Within r2SCAN+D4, Ga4O3(AsO4)2 (space group P1) is found to have a volume of 14 Å³ per atom.